Simulation summary

β-Si3N4(0001) with 6.0 NH2 and 6.0 NH groups per nm², F-substituted at 4.0 NH2 sites per nm², one impact of a neutral 50 eV Ar atom, incident along the normal, aimed at a point 0.1 Å from the highest Si atom, on a line that passes 0.54 Å from H 0.8 Å above the top and 0.95 Å from N at the top, slab at 0 K
functional: r²SCAN molecular dynamics
remark: not checked against measurements; a longer run might end differently; one trajectory, not a mean
number of original slab bonds still broken between the remaining atoms after relaxation: 1
number of new slab bonds among the atoms that stay, after relaxing: 2